First-principles data

quartz (SiO2) (P3221), nitrogen–boron defect pair (N_O–B_Si), charge 0, spin 1, about C1 symmetry, nucleus: O with 1 B at 1.42 Å and 1 Si at 1.59 Å, 2.45 Å from the atom with the most spin / r2SCAN on HSE06 geometries (remark: the ground state is unsure; HSE06, which gave the structure, may spread the hole too far) / ¹⁷O quadrupole coupling constant: -6.05 MHz / integrated spin magnetization in the atom's Voronoi volume: 0.042 electrons
monoclinic HfO2 (P21/c), ruthenium atom occupying a hafnium lattice site, charge +2, spin 1, about C1 symmetry, nucleus: O with 1 Ru at 2.03 Å and 3 Hf at 2.22 to 2.35 Å, 2.03 Å from the atom with the most spin / r2SCAN on HSE06 geometries / ¹⁷O quadrupole coupling constant: -5.71 MHz / integrated spin magnetization in the atom's Voronoi volume: 0.087 electrons
HfZrO4 (Pc), interstitial O, polar orthorhombic phase, Hf and Zr in alternate (001) planes, charge +1, spin 1/2, about C1 symmetry, nucleus: O with 1 O at 1.31 Å, 2 Zr at 2.15 to 2.22 Å and 1 Hf at 2.86 Å, part of the defect, 1.31 Å from the atom with the most spin / r2SCAN on HSE06 geometries (remark: this charge is never the stable one) / ¹⁷O quadrupole coupling constant: -14.5 MHz / integrated spin magnetization in the atom's Voronoi volume: 0.326 electrons
monoclinic ZrO2 (P21/c), copper atom occupying a zirconium lattice site, charge +1, spin 1, about C1 symmetry, nucleus: O with 3 Zr at 2.04 to 2.19 Å, 2.85 Å from the atom with the most spin / r2SCAN on HSE06 geometries (remark: a lower, rearranged state exists) / ¹⁷O quadrupole coupling constant: 1.45 MHz / integrated spin magnetization in the atom's Voronoi volume: 0.035 electrons
α-Al2O3 (R-3c), interstitial Fe, charge +3, spin 1/2, about Ci symmetry, nucleus: O with 1 Fe at 1.89 Å and 4 Al at 1.90 to 2.14 Å, 1.89 Å from the atom with the most spin, mean of 2 alike / DD-PBE0 on HSE06 geometries (remark: the sign means little, as η is near 1) / ¹⁷O quadrupole coupling constant: -3.03 MHz
ZnGaInO4 (P2/m), vacancy–tin defect pair (V_Ga–Sn_In), Ga and Zn ordered in rows, charge -1, spin 1/2, on the In site with 6 O at a mean 2.19 Å, about C1 symmetry, nucleus: O with 2 Ga at 1.90 to 1.91 Å and 1 Zn at 1.99 Å, 2.59 Å from the atom with the most spin / r2SCAN on HSE06 geometries / ¹⁷O quadrupole coupling constant: 4.61 MHz / integrated spin magnetization in the atom's Voronoi volume: 0.042 electrons
sinoite (Si2N2O), hydrogen at an interstitial site, charge 0, spin 1/2, about Cs symmetry, nucleus: O with 2 Si at 1.62 Å, 2.34 Å from the atom with the most spin / r2SCAN on HSE06 geometries (remark: this charge is never the stable one) / ¹⁷O quadrupole coupling constant: -5.16 MHz / integrated spin magnetization in the atom's Voronoi volume: 0.033 electrons
wurtzite ZnO (P63mc), Li on Zn's site next to a vacancy of Zn, charge -2, spin 1/2, about C1 symmetry, nucleus: O with 4 Zn at 1.97 to 1.99 Å, 3.01 Å from the atom with the most spin / r2SCAN on HSE06 geometries / ¹⁷O quadrupole coupling constant: 0.27 MHz / integrated spin magnetization in the atom's Voronoi volume: 0.029 electrons
HfSiO4 (I41/amd), vacancy of Hf, charge +2, spin 1, about C2 symmetry, nucleus: O with 1 Si at 1.60 Å and 2 Hf at 2.14 to 2.29 Å, 2.78 Å from the atom with the most spin, mean of 2 alike / r2SCAN on HSE06 geometries (remark: the state is in doubt) / ¹⁷O quadrupole coupling constant: -2.57 MHz / integrated spin magnetization in the atom's Voronoi volume: 0.034 electrons
beta-Ga2O3 (C2/m), Mn on Ga's site, charge +1, spin 3/2, on the Ga site with 6 O at a mean 2.00 Å, about Cs symmetry, nucleus: O with 3 Ga at 1.89 to 2.13 Å and 1 Mn at 1.92 Å, 1.92 Å from the atom with the most spin / HSE06 (remark: the sign means little, as η is near 1) / ¹⁷O quadrupole coupling constant: 2.92 MHz / η_Q: 0.98
MgO (Fm-3m), vacancy of Mg next to a vacancy of Mg, charge -2, spin 1, about D2h symmetry, nucleus: O with 6 Mg at 2.09 to 2.16 Å, 2.68 Å from the atom with the most spin, mean of 2 alike / r2SCAN on HSE06 geometries / ¹⁷O quadrupole coupling constant: -2.11 MHz / integrated spin magnetization in the atom's Voronoi volume: 0.118 electrons